Calculated properties

| Crystal | Space group | Theory | ΔE_hull [meV/atom] | E_coh [eV atom⁻¹] | Density [g/cm3] | Total moment μ_tot [μB per formula unit] | Formation energy with SOC [eV atom⁻¹] |
|---|---|---|---|---|---|---|---|
| monoclinic CmTiO3Cl | C2/m | r²SCAN | 3 | 6.34 | 6.68 | 0.00 | -3.283 |